B1WC predicts that Cd₃ZnSTe₃ (#160) has a calculated E_gap of 1.10 eV.
HSE06+D3(BJ) gives AlInSi₂S₆ (#8) a calculated E_gap of 1.86 eV.
BEEF-vdW predicts that Sn₃VS₇Te (#156) (keeping the Sn₃ZrS₇Te lattice) (remark: doubtful: it relaxed to a cell whose proportions differ from the given one's by over 8%) has a calculated E_gap of 0.00 eV.
optB86b-vdW gives In₂Ga₄AsP₃Sb₂ (#5) a calculated E_gap of 0.00 eV.